Calculated properties

vdW-DF2 predicts that Si<sub>2</sub>H<sub>6</sub> adsorbate on the clean (111) surface of platinum (coverage 0.94 per nm², reacted: split into 2 × SiH (on Pt) and 4 × H (on Pt), 4 Si-H and 1 Si-Si bonds opened) (remark: the same calculation in r2SCAN+rVV10 missed its lab check) has a ΔE<sub>ads</sub>, reactive, from the gas phase (exothermic < 0) of -3.49 eV.
LDA gives ZrO<sub>2</sub>:Ca (Pca2₁, 3.12% cation-site substitution, 1.56% of O sites vacant for charge balance) ((001) film at +2% biaxial strain, one quasi-random Zr31CaO63 cell, uniform polarization reversal with the polar and spacer layers swapping roles) (remark: the same calculation in r2SCAN+rVV10 missed its lab check; real films switch at far lower fields) an intrinsic coercive field for forward switching, from the steepest slope of the energy path of 20.9 MV/cm and an intrinsic switching field from the maximum slope of the energy path, backward of 14.8 MV/cm.
RPBE//rev-vdW-DF2 predicts that CH<sub>3</sub>CCHC adsorbed on the Ru(10-15) surface (remark: the same calculation in rev-vdW-DF2 missed its lab check) has a formation energy referenced to gas-phase CH<sub>4</sub> and H<sub>2</sub> of 3.86 eV.
ωB97M-V//ωB97X-D3(BJ) gives the gas-phase reaction GaCl<sub>2</sub>Br⁻ → GaCl<sub>2</sub>⁻ + Br (remark: not checked against measurements) a ΔE<sub>diss</sub>(0 K) of 2.31 eV.
r2SCAN+rVV10 predicts that a 4-atom iron nucleus on the surface of monolayer WSe<sub>2</sub> (lowest form found, unreacted with the surface) (remark: this method missed its lab check; rests on an intact structure that is metastable against reacting with the surface) has a fragmentation energy into adsorbed clusters of 2 and 2 atoms of 2.72 eV.
LDA on r2SCAN+rVV10 geometries predicts that a short-circuited TiN(111)/Al<sub>0.67</sub>Sc<sub>0.33</sub>N(0001)/TiN(111) capacitor with a wurtzite film and Ti-terminated electrodes (8 cation planes thick, ordered alloy with zigzag chains of the rarer cation, rock-salt TiN strained to fit the film, abrupt single-domain model, with 2/3 N added for each outermost cation at its top interface, at the top electrode) (remark: the same calculation in r2SCAN+rVV10 missed its lab check; the electrode is strained by up to 5.6%; an electrode reconstructed; includes any change in the interface's bonding) has a switching-induced shift of the electron injection barrier (P away from minus toward the electrode) of 0.18 eV.
harmonic transition-state theory on r2SCAN+rVV10//rev-vdW-DF2 predicts that the reaction Al(C2H5)3* → Al(C2H5)2* + C2H5* on Al/Ni-terminated NiAl(110) precovered with 5.3 C2H5 per nm² (0.94 nm² cell) (remark: the same calculation in rev-vdW-DF2 missed its lab check on clean surfaces' barriers; the layer rearranges into a lower form than its reference; an adsorbed state may be short-lived; counts from the reactant's rearranged layer; the top may be too high, as its layer is in a higher form than the reactant's; may be too fast, as any rise to the separated fragments isn't counted) has a log₁₀ of the forward rate constant k<sub>f</sub> (s⁻¹) at 200 °C of -7.6, a log₁₀ of the forward rate constant k<sub>f</sub> (s⁻¹) at 300 °C of -4.7 and a log₁₀ of the forward rate constant k<sub>f</sub> (s⁻¹) at 400 °C of -2.6.
RPBE//rev-vdW-DF2 gives the reaction Mo(CH2CHCH2)Cp(CO)2* → Mo(CH2CHCH2)Cp(CO)* + CO* on Mo(110) precovered with 1.1 (Cp) per nm² (1.75 nm² cell) (remark: it may split as it lands) an activation barrier relative to the adsorbed reactant of 0.31 eV.
HSE06 (partly with r2SCAN force constants) + T-matrix and Boltzmann transport predicts that O at a substitutional site in diamond-cubic germanium (#227) (charge -1, 1 unpaired electron, O relaxed off the site, like an interstitial beside a vacancy, no free-carrier scattering) (remark: the same calculation in r2SCAN missed its lab check on dopants that give free carriers; leaves out scattering by the defect's spin or reorientation; from a small supercell, whose images affect the defect strongly; rough, as an atom is too loosely held to be harmonic) has a lattice contribution to the thermal conductivity at 300 K with 1 × 10¹⁷ defects per cm³ of 66.2 W m⁻¹ K⁻¹, a κ<sub>L</sub> at 300 K with 1 × 10¹⁸ defects/cm³ of 64.2 W m⁻¹ K⁻¹, a lattice thermal conductivity κ<sub>l</sub> (300 K, 1e19 defects/cm³) of 52.1 W m⁻¹ K⁻¹ and a κ<sub>latt</sub>(300 K) at a defect concentration of 1×10²⁰ cm⁻³ of 26.3 W m⁻¹ K⁻¹.
HSE06 ΔSCF on r2SCAN+rVV10 geometries predicts that a Zr atom (bonded to 4 N) of gaseous tetrakis(diethylamido)zirconium (Zr(NEt2)4) (isolated molecule) (remark: its lab check passed, but lacked some of these elements; less sure for a transition metal in a compound) has a Zr 3d5/2 binding energy shift relative to Zr bonded to 4 Cl in gas-phase ZrCl<sub>4</sub> of -4.26 eV.
optB88-vdW//rev-vdW-DF2 predicts that the SiH<sub>2</sub>F* → SiH<sub>2</sub>* + F* step on ruthenium/silicon-terminated CsCl-type RuSi(110) (remark: the same calculation in rev-vdW-DF2 missed its lab check) has an activation barrier relative to the adsorbed reactant of 0.83 eV.
PBE0-D3(BJ) gives gaseous HfI(NMe2)3 a total dipole moment of 3.65 D, an orbital energy of the HOMO of -6.48 eV, a calculated ΔE<sub>HOMO</sub>-LUMO of 6.09 eV, a zero point energy of 643.2 kJ/mol, a standard-state entropy at 298 K of 573 J/(mol K) and a strongest infrared absorption peak, harmonic wavenumber of 2979 1/cm.
r2SCAN with semicore states predicts that a Ga atom (bonded to 5 O at 1.88 to 2.11 Å) in amorphous In-Ga-Zn oxide (In:Ga:Zn = 2:3:1) (defect-free, quenched sample 1) (remark: such values missed their lab check; a learned potential made the glass) has a ⁷¹Ga C_Q of -9.7 MHz.
r2SCAN+rVV10 gives wurtzite-type GaN with lithium substituted on 8.33% and phosphorus on 8.33% of the cation sites (stress-free, one quasi-random Ga40Li4P4N48 cell, single domain) (remark: not checked against measurements) a stress-form piezoelectric constant (e31) of -0.43 C/m², a stress-form piezoelectric constant (e15) of -0.26 C/m² and an e<sub>31</sub>,f of -0.56 C/m².
LDA on r2SCAN+rVV10 geometries predicts that yttrium substituted on the hafnium site at the 180° domain wall on (010) in ferroelectric Pca2_1 Hf<sub>0.5</sub>Zr<sub>0.5</sub>O<sub>2</sub> (with the tetragonal pattern kept and the polar layers in register, cations ordered in planes that alternate along c, at -2% biaxial strain across the polar axis, charge -1, defect at (0, 0, 0) of the non-polar parent's cell, one defect per 53 Å² of wall) (remark: not checked against measurements; the periodic cell distorts the wall's potential step; uncorrected for its images' field, which can attract the wall) has an energy difference between the two domains (absolute value) of 0.035 eV.
PBEsol on HSE06 geometries gives a complex of substitutional P on the Si site and a missing Si atom in 4H-carborundum (4H polytype, charge 0, spin 3/2, on the hexagonal site of Si and the quasi-cubic site of Si, about Cs symmetry, nucleus: Si with 4 C at 1.83 to 1.91 Å, 1.83 Å from the atom with the most spin) (remark: the isotropic part lacks core polarization) an isotropic part of the ²⁹Si hyperfine tensor of 7.52 MHz and an axial spin-dipolar term b of the ²⁹Si A-tensor (A∥ = a<sub>iso</sub> + 2b) of -0.20 MHz.
PBEsol (partly with r2SCAN force constants) + T-matrix and Boltzmann transport gives substitutional Sn on the In site in zinc-blende indium monophosphide (#216) (charge +1, no free-carrier scattering, 1e20 defects/cm³) (remark: the same calculation in r2SCAN missed its lab check on dopants that give free carriers; the defect's scattering is probably a little low) a relative reduction in κ<sub>ph</sub> (300 K) of 17 % and an additional thermal resistivity at 300 K of 4.1 m K/kW.
ωB97M-V//ωB97X-D3(BJ) gives the gas-phase reaction WClBr<sub>2</sub>⁻ → WClBr⁻ + Br (remark: not checked against measurements; a ground state's spin is unsure) a ΔE<sub>diss</sub>(0 K) of 3.89 eV.
HSE06-D3(BJ)//r2SCAN+rVV10 predicts that the reaction [CH3O3S]* + HfCl4 → Cl* + [CH3O3S]HfCl3 at a full inhibitor layer of methanesulfonic acid (bound by MeSO3H + OH* → CH3SO3* + H2O; 3.4 per nm²), less one molecule per cell, on amorphous SiO2 with 4.1 OH per nm² (1.45 nm² cell) (remark: not checked against measurements; one patch of a glass that a learned potential made; the slab has a lower form) has a reaction energy from the separated reactants to the adsorbed products of -0.80 eV.
r2SCAN ΔSCF on r2SCAN+rVV10 geometries gives an N atom (bonded to 3 Ir of the surface) of adsorbed atomic N on Ir(111), with a quarter layer of O in fcc hollows (2×2) (coverage 0.98 per nm²) a N 1s BE (vs. E<sub>F</sub>, one-point calibration to experiment) of 397.12 eV.
HSE06 on r2SCAN geometries gives an In atom (bonded to 4 O and 1 H; to 4 O without the defect; 1.98 Å from the defect) at interstitial H (charge -1; as H on metal; nearest metals Zn at 1.9 Å, In at 2.0 Å, In at 2.2 Å, Zn at 3.2 Å and Ga at 3.3 Å) in amorphous In-Ga-Zn-O (In:Ga:Zn = 5:1:6) (remark: such values missed their lab check, which had only other elements; a learned potential made the glass; usually not the lowest form at this charge) a QCC C_Q for In-115 of 158 MHz.
optB88-vdW//rev-vdW-DF2 predicts that the dissociation of adsorbed SiH<sub>3</sub>SiH<sub>2</sub> to adsorbed SiH<sub>3</sub> and SiH<sub>2</sub> on Sc/Si-terminated ScSi(010) (c < a < b setting) (remark: not checked against measurements; the program warned about an electronic state) has a reaction energy with each species adsorbed separately of 0.02 eV.
HSE06-D3(BJ)//r2SCAN+rVV10 gives the etch step (*Si)SiF3 + F(g) → *Si• + SiF4(g) (F• breaking the last Si-Si back bond; once the site has reacted with 2 F2) on silicon (100)-(2×1) with a single fluorine on each dimer atom (1.18 nm² cell) (remark: not checked against measurements; its electronic state is in doubt) a reaction energy with products still adsorbed, relative to the separated reactants of -4.64 eV and an E<sub>des</sub>(product) of 0.40 eV.
transition-state theory on ωB97M(2)//PBE0-D3(BJ) predicts that the gas-phase reaction HfEt4 → HfHEt3 + C2H4 (remark: not checked against measurements; the saddle lies below the separated products) has a log10 of the first-order rate coefficient at the high-pressure limit, in s⁻¹, at 200 °C of -0.5, a log10 of the first-order rate coefficient at the high-pressure limit, in s⁻¹, at 300 °C of 1.7 and a log10 of the first-order rate coefficient at the high-pressure limit, in s⁻¹, at 400 °C of 3.3.
rev-vdW-DF2 gives tBuNH2 adsorbed on TiN(111), with a full layer of NH in the places of the next N (coverage 1.08 per nm², intact) (remark: not checked against measurements; an idealized termination) an adsorption energy, defined as E(adsorbate/surface) − E(surface) − E(free adsorbate) of -0.40 eV.
LAK on r2SCAN geometries predicts that an O atom (bonded to 2 In and 2 Zn; 3.47 Å from the defect) at interstitial H (charge +1; as a hydroxyl; nearest metals Zn at 2.4 Å, In at 2.5 Å, Zn at 2.6 Å, In at 2.7 Å and Zn at 2.7 Å) in indium zinc oxide (amorphous, 1 In per 1 Zn) (remark: such values missed their lab check; a learned potential made the glass; includes a lasting rearrangement of the glass) has a ¹⁷O quadrupole coupling constant (C_Q) of -2.57 MHz.
LAK on r2SCAN geometries predicts that an O atom (neighbours Ga at 1.93 Å (which has 4 O), Ga at 1.96 Å (3 O), Zn at 2.20 Å (5 O), In at 2.29 Å (6 O); 2.67 Å from the defect) at an O vacancy (charge +1; the missing O was bonded to 1 In, 1 Ga and 1 Zn; nearest metals Ga at 1.9 Å, Zn at 2.0 Å, In at 2.9 Å, Ga at 3.1 Å and Ga at 3.2 Å) in amorphous In-Ga-Zn-O (In:Ga:Zn = 1:2:1) (remark: a learned potential made the glass; this form is never the stable one in HSE06) has a local s spin magnetization inside the PAW sphere of 0.006 electrons and a spin-up minus spin-down p occupancy of the atom's PAW sphere of 0.068 electrons.
HSE06 on r2SCAN geometries gives an O atom (bonded to 1 In, 2 Ga and 1 Zn at 1.89 to 2.27 Å) in amorphous InGaZnO4 of low density (5.53 g/cm³) (defect-free, quenched sample 5) (remark: such values missed their lab check; a learned potential made the glass) a ¹⁷O quadrupole coupling constant (C_Q) of 3.17 MHz.
ωB97M-V without VV10//ωB97X-D3(BJ) predicts that gaseous Ir(CO)(PMe3) (name: carbonyl(trimethylphosphine)iridium) has a permanent electric dipole moment of 5.77 D.
HSE06 at r2SCAN's lattice gives a complex of substitutional Ga on the Hf site and a H interstitial defect in monoclinic ordered Hf<sub>0.5</sub>Zr<sub>0.5</sub>O<sub>2</sub> (#7) (polar orthorhombic phase, Hf and Zr in alternate (001) planes, charge 0, C1 symmetry) a d(H–O) at the defect of 0.973 Å and a H···O distance from the defect H atom to the nearest acceptor it points toward of 1.879 Å.
PBEsol predicts that Mo at a substitutional site in fcc cobalt metal (remark: the same calculation in RPBE missed its lab check) has a principal value of the isotropic elastic dipole tensor, P (positive = expansive) of 3.9 eV.
r2SCAN+rVV10 predicts that a shorted FeCAP made of (001)-oriented Pca21 Hf<sub>0.5</sub>Zr<sub>0.5</sub>O<sub>2</sub> and (0001)-oriented, tungsten-terminated WN electrodes (8 cation planes thick, ordered alloy, NiAs-type WN strained to fit the film, abrupt single-domain model, polarization counted from cubic fluorite, at the interface that the polarization points toward) (remark: not checked against measurements; the electrode is strained by up to 7.2%) has a Hf(film)–W(electrode) contacts per unit interface area of 18.9 per nm², a shortest distance from a film hafnium atom to an electrode tungsten atom of 2.92 Å and a mean separation of film Hf and electrode W atoms in contact across the interface of 3.44 Å.